Compound & System & Functional & Displacement of Ir along the outward surface normal after 187.58 fs [Å] & Displacement of Ir along the outward surface normal after 247.58 fs [Å] \\
\hline
uncovered Ir(100) substrate & recoil ejection of Ir from the surface, kick along the outward normal to the Ir atom, which has 8 Ir-Ir bonds to the surface and is outermost, 1.18 nm² cell at 0 K, one trajectory after a recoil of 9.032 eV & r²SCAN molecular dynamics & 3.51 & 4.04 \\